Relaxed structures from a DFT study of the reaction N2O* → N2* + O* on Ir(111) precovered with 9.7 O per nm²

They can include metastable forms and reference structures, such as a clean host or a free molecule. Learned potentials proposed many of the starting structures, and made any amorphous part.

A slab (Ir96O10), relaxed in rev-vdW-DF2 with the first 64 atoms held:
106
Lattice="10.9144 0 0 -5.4572 9.4522 0 0 0 27.5" pbc="T T F"
Ir 1.364 0.788 6
Ir 4.093 0.788 6
Ir 6.822 0.788 6
Ir 9.55 0.788 6
Ir 0 3.151 6
Ir 2.729 3.151 6
Ir 5.457 3.151 6
Ir 8.186 3.151 6
Ir -1.364 5.514 6
Ir 1.364 5.514 6
Ir 4.093 5.514 6
Ir 6.822 5.514 6
Ir -2.729 7.877 6
Ir 0 7.877 6
Ir 2.729 7.877 6
Ir 5.457 7.877 6
Ir 0 0 8.228
Ir 2.729 0 8.228
Ir 5.457 0 8.228
Ir 8.186 0 8.228
Ir -1.364 2.363 8.228
Ir 1.364 2.363 8.228
Ir 4.093 2.363 8.228
Ir 6.822 2.363 8.228
Ir -2.729 4.726 8.228
Ir 0 4.726 8.228
Ir 2.729 4.726 8.228
Ir 5.457 4.726 8.228
Ir -4.093 7.089 8.228
Ir -1.364 7.089 8.228
Ir 1.364 7.089 8.228
Ir 4.093 7.089 8.228
Ir 0 1.575 10.456
Ir 2.729 1.575 10.456
Ir 5.457 1.575 10.456
Ir 8.186 1.575 10.456
Ir -1.364 3.938 10.456
Ir 1.364 3.938 10.456
Ir 4.093 3.938 10.456
Ir 6.822 3.938 10.456
Ir -2.729 6.301 10.456
Ir 0 6.301 10.456
Ir 2.729 6.301 10.456
Ir 5.457 6.301 10.456
Ir -4.093 8.665 10.456
Ir -1.364 8.665 10.456
Ir 1.364 8.665 10.456
Ir 4.093 8.665 10.456
Ir 1.364 0.788 12.684
Ir 4.093 0.788 12.684
Ir 6.822 0.788 12.684
Ir 9.55 0.788 12.684
Ir 0 3.151 12.684
Ir 2.729 3.151 12.684
Ir 5.457 3.151 12.684
Ir 8.186 3.151 12.684
Ir -1.364 5.514 12.684
Ir 1.364 5.514 12.684
Ir 4.093 5.514 12.684
Ir 6.822 5.514 12.684
Ir -2.729 7.877 12.684
Ir 0 7.877 12.684
Ir 2.729 7.877 12.684
Ir 5.457 7.877 12.684
Ir 0.021 0.011 14.911
Ir 2.749 0.01 14.919
Ir 5.442 0.008 14.91
Ir 8.174 0.005 14.907
Ir 4.094 2.339 14.919
Ir 1.363 2.363 14.856
Ir 6.824 2.378 14.886
Ir 9.552 2.354 14.933
Ir -2.727 4.724 14.934
Ir 0.008 4.728 14.93
Ir 2.729 4.702 14.911
Ir 5.454 4.708 14.914
Ir -4.078 7.1 14.915
Ir -1.376 7.079 14.886
Ir 1.353 7.096 14.909
Ir 4.11 7.079 14.874
Ir 4.098 8.606 17.05
Ir 2.781 6.324 17.05
Ir 5.378 6.346 17.114
Ir -0.011 1.497 17.171
Ir 5.421 1.521 17.185
Ir 8.223 1.476 17.167
Ir 2.764 1.553 17.212
Ir -1.336 3.926 17.163
Ir 6.778 3.932 17.207
Ir 1.427 3.986 17.172
Ir 4.067 4 17.16
Ir -2.744 6.339 17.209
Ir 0.102 6.315 17.168
Ir 1.441 8.62 17.154
Ir -4.161 8.655 17.159
Ir -1.337 8.722 17.184
O 0.044 3.125 18.396
O 5.394 3.138 18.436
O 8.215 3.081 18.397
O -1.29 5.523 18.405
O -2.751 7.936 18.435
O 1.333 0.746 18.472
O 6.863 0.721 18.456
O 2.748 3.196 18.471
O 6.672 5.599 18.452
O 0.077 7.872 18.454
